With DFT-r2SCAN, we obtain for Rh$_{5}$Zn in P4/mmm, no. 123 a unscreened plasma energy of free electrons of 6.49 eV, a least unscreened plasma energy over polarisations of 5.43 eV, a plasmonic quality −ε1/ε2 at 633 nm of 0.91, a sunlight absorbed by an opaque piece of 20 %, a daylight through a 10 nm film of 12 % and a width of hyperbolic range of 0.00 eV.
With DFT-r2SCAN, we obtain for La$_{2}$NpO$_{8}$Y in P2/m, no. 10 an electron density of states mass of 9.3 m_e, an effective density of conduction states at 300 K of 7.1e+20 per cm³, a distance to the next conduction band of 0.53 eV, a hole mass of 1.7 m_e, a hole density of states mass of 3.2 m_e and an effective density of valence states at 300 K of 1.5e+20 per cm³.
With DFT-r2SCAN, we obtain for B$_{2}$H$_{10}$LiN$_{2}$Na in P$\bar{1}$, no. 2 an electron density of states mass of 2.3 m_e, an effective density of conduction states at 300 K of 8.5e+19 per cm³, a distance to the next conduction band of 1.07 eV, a hole mass of 3.9 m_e, a hole density of states mass of 8.8 m_e and an effective density of valence states at 300 K of 6.6e+20 per cm³.
Calculations on PtCu3Zn6 in P21/m with DFT-r2SCAN yield a states at the Fermi level of 0.25 per eV per atom.
With DFT-r2SCAN, we obtain for BNi$_{4}$Pd$_{2}$Sc$_{2}$ in P4/mmm, no. 123 a permittivity at 633 nm (ε1) of -0.29 and a permittivity at 633 nm (ε2) of 29.
Calculations on Au2PdGa in Fmmm with DFT-r2SCAN yield a states at the Fermi level per eV per atom of its element (Au 5d) of 0.097, a states at the Fermi level per eV per atom of its element (Pd 4d) of 0.29, a states at the Fermi level per eV per atom of its element (Ga 4s) of 0.091 and a states at the Fermi level per eV per atom of its element (Ga 4p) of 0.34.
Calculations on CoNb$_{2}$O$_{6}$ in P4$_{2}$/mnm, no. 136 with r2SCAN+U yield an electron mass (in the ab plane) of 4.8 m_e and an electron mass (along c) of 1.1 m_e.
Calculations on Cl$_{6}$PRb in C2/c, no. 15 with DFT-HSE06 yield a theoretical least direct gap of 3.32 eV and a theoretical band gap with spin-orbit coupling of 3.32 eV.
With DFT-r2SCAN, we obtain for ScNiRuZn in F-43m a mean Bader charge (Sc) of 1.50 e, a mean Bader charge (Ni) of -0.56 e, a mean Bader charge (Ru) of -1.01 e and a mean Bader charge (Zn) of 0.08 e.
Calculations on AgCuO$_{2}$ in P2/m, no. 10 with DFT-HSE06 yield a theoretical band gap of 0.53 eV.
Calculations on AgMgSr in Pnma, no. 62 with DFT-r2SCAN yield an elastic constant (C44) of 21.0 GPa, an elastic constant (C55) of 14.0 GPa and an elastic constant (C66) of 20.4 GPa.
With r2SCAN + SOC, we obtain for CsMoNaS$_{4}$ in P2$_{1}$/m, no. 11 a valence spin splitting of 0.00 meV, a valence spin splitting coefficient α of 0.00 eV Å, a conduction spin splitting of 0.00 meV and a conduction spin splitting coefficient α of 0.00 eV Å.
Calculations on Cs$_{2}$F$_{6}$Mn in Fm$\bar{3}$m, no. 225 with GW (G0W0 from r2SCAN) yield a theoretical least direct gap of 7.09 eV, a theoretical band gap with spin-orbit coupling of 6.99 eV, a distance between the two spins' valence tops of 1.25 eV, a distance between the two spins' conduction bottoms of 0.08 eV, a quasiparticle weight at valence top of 0.76 and a quasiparticle weight at conduction bottom of 0.77.
Calculations on blödite-type Na$_{2}$Mn(SO$_{4}$)$_{2}$·4H$_{2}$O with r2SCAN+U yield a bulk modulus of 37 GPa.
Calculations on Ti3VN in Pm-3m with DFT-r2SCAN yield an interband ε2 (0.5 eV) of 23, an interband ε2 (0.75 eV) of 49, an interband ε2 (1 eV) of 43, an interband ε2 (1.25 eV) of 30, an interband ε2 (1.5 eV) of 27 and an interband ε2 (2 eV) of 19.
Calculations on Sn-119 Moessbauer spectrometry of BaRh$_{2}$Sn in Pmmn, no. 59 with DFT-r2SCAN yield an isomer shift against CaSnO3 or SnO2 (Sn) of 1.66 mm/s, a quadrupole splitting (Sn) of -0.85 mm/s, a field gradient Vzz (Sn) of 9.79 ×10²¹ V/m² and a field gradient's asymmetry (Sn) of 0.54.